Simulation summary

| formula | space group | system | theory | remark | result |
|---|---|---|---|---|---|
| Nb3N | Pnma | - | r²SCAN+SOC | - | mean density of states in a window of roughly ±0.4 eV centred on EF 0.473 states/eV per atom |
| SrRh₂Bi₂ | P2₁/m | (010) slab, 9.5 Å film | r2SCAN | - | mean density of states in a window of roughly ±0.2 eV centred on EF 0.666 states/eV per atom |
| Cd₃ZnS₂Se₂ | Cmm2 | As_Se defect, 1 in 8 | optPBE-vdW | doubtful: it includes the strain energy of another functional's geometry | ΔE_sub 2.1 eV |
| WMoSn | I4/mmm | Nb_Mo defect, 1 in 10 | r2SCAN | - | mean density of states in a window of roughly ±0.4 eV centred on EF 0.371 states/eV per atom |
| Sc₃GaN₄ | Pmmm | Si_N defect (site 4 of 5), 12.5% Si | BLYP | doubtful | net spin magnetic moment per cell 0.109 μ_B; largest local magnetic moment (spin contribution) 0.056 μ_B |
| LuScS₂Br₂ | - | Se_Br defect (next to 2 Lu) in a sheet, 1 in 12 | HSE06 | - | calculated width of the largest electronic gap close to EF 1.626 eV; calculated energy gap between occupied and unoccupied states 1.591 eV; net spin magnetic moment per cell 1 μ_B; largest local magnetic moment (spin contribution) 0.692 μ_B |
| Zr₃Nb₂MoN₆ | P-6m2 | - | PBEsol+DMFT | - | long-time d-shell moment in the paramagnet (maximum over sites) 0.139 μ_B; largest instantaneous d-electron local moment 1.679 μ_B |
| AlGeTe₃ | - | neutral V_Te defect in a sheet, 40-atom cell | r2SCAN | - | vertical height h between the lowest and highest atoms 3.755 angstrom; average nearest-neighbor outward relaxation at the defect site 0.105 angstrom; maximum displacement of a host atom from its unrelaxed position 0.676 angstrom |
| La₆Sb₂AsTe₃ | P-1 | - | SOGGA11 | - | mean density of states in a window of roughly ±0.4 eV centred on EF 0.445 states/eV per atom |
| SnSi₆C₇ | R3 | - | PBEsol | - | elastic constant C13 63.42 GPa; elastic constant C33 498.6 GPa; elastic constant C44 146.9 GPa; ν_VRH 0.184; empirical Vickers hardness estimate 25.08 GPa |
| Au₃In₂Sn | - | slab cut parallel to the (010) plane, about 8 Å thick (on the ordered crystal's own axes) | PBEsol | - | E_vac − EF 4.0 eV |
| Sr2TiGaO6 | Fm-3m | - | HSE12s | - | mean density of states in a window of roughly ±0.4 eV centred on EF 0.463 states/eV per atom |
| CaCr₂HfO₆ | R3 | neutral V_Ca defect, 40-atom cell, from the pure elements | r2SCAN | doubtful | E_form 7.8 eV |
| Sn₆Ge₅Si | P3m1 | Ga_Ge defect (site 2 of 5), 1 in 15 | PBEsol | - | mean density of states in a window of roughly ±0.4 eV centred on EF 0.149 states/eV per atom |
| Hf4FeSi | P4/mcc | (101) surface, 6.1 Å film | r2SCAN | - | mean density of states in a window of roughly ±0.2 eV centred on EF 1.012 states/eV per atom |
| Mn2Rh3Si | Cmmm | (010) surface, 6.3 Å film | HSE06 | - | E_vac − EF 4.6 eV |
| Sr2SnSb2 | P4/mbm | (100) surface, 8.2 Å film | MS-B86bl | - | mean density of states in a window of roughly ±0.2 eV centred on EF 0.531 states/eV per atom |
| Cr5Fe3 | Cmmm | (010) surface, 3.9 Å film | r²SCAN+rVV10 | doubtful: the cells may be in different spin or electronic states, so their differences needn't come from the stated change | E_vac − EF 4.8 eV |
| Mg₂MnO₃ | Immm | Al_Mn defect, 1 in 6 | r²SCAN+rVV10 | - | ΔE_sub 0.2 eV |
| Ba4IrO6 | R-3c | K substituting for Ba (8-fold site), 1 in 16 | revPBE0 | - | calculated width of the largest electronic gap close to EF 1.302 eV; calculated energy gap between occupied and unoccupied states 0.660 eV; net spin magnetic moment per cell 5 μ_B; largest local magnetic moment (spin contribution) 0.806 μ_B |
| InGa₂Sb₃ | Cmc2₁ | (110) slab, 8.6 Å film | HISS | doubtful: it includes the strain energy of another functional's geometry | surface energy σ 0.5 J m-2 |
| PtAg₃ | P-6m2 | Pd_Pt defect, 1 in 9 | HSE06 | - | mean density of states in a window of roughly ±0.4 eV centred on EF 0.278 states/eV per atom |
| CuBiSF₂ | Cmcm | (100) slab, 5.8 Å film | r2SCAN | - | calculated Eg 2.2 eV |
| InGaAs₂ | Pmc2₁ | (010) slab, 21.6 Å film | MGGAC | - | valence band maximum below the vacuum level 5.4 eV |